{"compound": "GdScN2", "space_group": "R-3m", "method": "DFT (r2SCAN)", "remark": "the magnetic order is undecided", "net moment [μB/atom]": 1.8}
{"compound": "ScTi3N2", "space_group": "P63/mmc, No. 194", "system": "neutral nitrogen vacancy", "method": "DFT (r2SCAN)", "change of the net moment by a vacancy [μB]": 0.00}
{"compound": "AgMo3O10", "space_group": "P2/c, No. 13", "method": "r2SCAN+U", "density [g/cm³]": 4.84, "energy above competing phases [meV/atom]": 36}
{"compound": "Sc3Mn18Sn19", "space_group": "P6/mmm", "method": "DFT (r2SCAN)", "shear modulus [GPa]": 33, "Young's modulus [GPa]": 82}
{"compound": "Si3C5", "space_group": "I-42m", "method": "hybrid DFT (HSE06)", "theoretical least direct gap [eV]": 2.13}
{"compound": "HgF2·H2O", "space_group": "Pnma, No. 62", "method": "r2SCAN+rVV10", "energy of formation [eV/atom]": -1.3}
{"compound": "gadolinium oxyhydride (GdHO)", "space_group": "P4/nmm, No. 129", "method": "DFT (r2SCAN)", "shear modulus [GPa]": 53, "Young's modulus [GPa]": 134}
{"compound": "CoAl3O6", "space_group": "Pc, No. 7", "method": "hybrid DFT (HSE06)", "theoretical least direct gap [eV]": 4.23}
{"compound": "Rb2GeBr4 (011)", "space_group": "Pnma, No. 62", "method": "DFT (r2SCAN)", "surface energy [J/m2]": 0.1}
{"compound": "NaBa2CoN3", "space_group": "P21/m, No. 11", "method": "DFT (r2SCAN)", "shear modulus [GPa]": 13, "Young's modulus [GPa]": 35}
{"compound": "Na3CuSc2In2S8", "space_group": "P2/m, No. 10", "method": "r2SCAN+rVV10", "net moment [μB/atom]": 0.0}
{"compound": "Bi2VSbO6(SeO4)2", "space_group": "P-31c, No. 163", "method": "r2SCAN+rVV10", "net moment [μB/atom]": 0.0}